compound & space group & case & theory & result \\
\hline
LiSeAsS & Cm & (010) surface, 5.3 Å film & TASK & electron affinity 3.53 eV \\
AgCu4Zn5 & P4/mmm & (110) surface plane, 8.1 Å film & r2SCAN+D3(BJ)-ATM & E_vac − EF 4.57 eV \\
Hf2NbO8Ti & P1 & - & DFT-PBEsol & mean density of states in a window of roughly ±0.4 eV centred on EF 0.455 states/eV per atom; spin polarization ratio near the Fermi energy 41.25 %; largest local magnetic moment (spin contribution) 0.352 μB \\
Nb6WPd & I4/mmm & Mo substituting for Nb (next to 12 Nb, 1 Pd and 1 W), 1 in 24 & BEEF-vdW & mean density of states in a window of roughly ±0.4 eV centred on EF 0.879 states/eV per atom \\